- MgMnIn$_4$Se$_8$ (space group R3m), (01$\bar{1}$2) face, a half-occupied layer of Mg termination above Se: r2SCAN+rVV10 work function 4.94 eV
- ordered CdTe$_{0.875}$Se$_{0.125}$ (space group F$\bar{4}$3m), Te-on-Cd antisite defect (Te$_{\mathrm{Cd}}$), 16e site (0.62, 0.62, 0.62): HSE06 hybrid DFT (remark: further charges may be stable) zero phonon line (electron capture at charge +1) 1.15 eV, relaxation energy (electron capture at charge +1) 0.54 eV, mean phonon energy (electron capture at charge +1) 13 meV, classical barrier to nonradiative capture (electron capture at charge +1) 0.17 eV, emission peak if radiative (electron capture at charge +1) 0.61 eV, emission width at 300 K (electron capture at charge +1) 0.40 eV
- α-quartz germanium dioxide (space group P3$_1$21), Ge-site As (As$_{\mathrm{Ge}}$), Δμ at the growth limit of lowest defect ΔH$_f$: r2SCAN with HSE06 band edges formation energy with Fermi level at valence band top (charge +1) -3.03 eV, formation energy with Fermi level at valence band top (charge 0) 1.44 eV, formation energy with Fermi level at valence band top (charge -1) 5.28 eV
- Zr(C$_2$O$_4$)(OH)$_2$ (space group C2/c), (10$\bar{1}$) face, O termination above H: r2SCAN meta-GGA filled surface states above valence top 0.18 eV, tensile surface stress averaged over directions 0.3 N/m
- ordered Hf$_{0.5}$Zr$_{0.5}$O$_2$ (space group P2$_1$), O-site As (As$_{\mathrm{O}}$), Wyckoff position 2a (0.43, 0.14, 0.37): r2SCAN with HSE06 band edges (remark: further charges may be stable) transition level above valence band (+3/+1) 2.51 eV, transition level below conduction band (+3/+1) 3.20 eV, transition level above valence band (+1/0) 3.12 eV, transition level below conduction band (+1/0) 2.59 eV, transition level above valence band (0/-1) 3.28 eV, transition level below conduction band (0/-1) 2.43 eV
- Ti$_2$Pd$_2$AlSb (space group I$\bar{4}$2d), Sb-site O (O$_{\mathrm{Sb}}$): r2SCAN with HSE06 band edges (remark: further charges may be stable) unpaired electrons (charge 0) 1, unpaired electrons (charge -1) 0.00, unpaired electrons (charge -2) 1
- Ag$_2$HgGeS$_4$ (space group I$\bar{4}$2m), Ge vacancy defect (Vac$_{\mathrm{Ge}}$), Δμ at the growth limit of lowest defect ΔH$_f$: r2SCAN with HSE06 band edges (remark: further charges may be stable) formation energy with Fermi level at valence band top (charge +4) 1.35 eV, formation energy with Fermi level at valence band top (charge +3) 0.90 eV, formation energy with Fermi level at valence band top (charge +2) 0.52 eV, formation energy with Fermi level at valence band top (charge 0) 2.06 eV, formation energy with Fermi level at valence band top (charge -1) 3.13 eV, formation energy with Fermi level at valence band top (charge -2) 4.37 eV
- Sr$_6$Mg$_7$H$_{26}$ (space group C2/m), (51$\bar{2}$) face, a half-occupied layer of H termination above H, H, a half-occupied layer of H and 2 H, from the bulk band edges: HSE06 hybrid DFT electron affinity 1.71 eV
- LaSb$_5$O$_{12}$ (space group R$\bar{3}$m), (10$\bar{1}$4) face, a half-occupied layer of Sb termination above SbO: r2SCAN meta-GGA surface energy 1.14 J/m²
- manganese (space group I$\bar{4}$3m), dilute Sn impurity: r2SCAN meta-GGA (remark: it replaces Mn) heat of solution from its element -0.23 eV, change of volume 3.2 Å³ per solute atom
- CoAs2 (space group P21/c), Se on As's site, site 4e at 0.35 0.63 0.13: HSE06 hybrid DFT transition level above valence band (+1/0) 0.28 eV, transition level below conduction band (+1/0) 0.00 eV
- platinum disulfide (space group R$\bar{3}$m), S-site N (N$_{\mathrm{S}}$): r2SCAN+rVV10 with HSE06 band edges zero phonon line (hole capture at charge -1) 1.56 eV, relaxation energy (hole capture at charge -1) 0.28 eV, mean phonon energy (hole capture at charge -1) 51 meV, lower bound on the Huang Rhys factor (hole capture at charge -1) 5.4, classical barrier to nonradiative capture (hole capture at charge -1) 1.48 eV, emission peak if radiative (hole capture at charge -1) 1.28 eV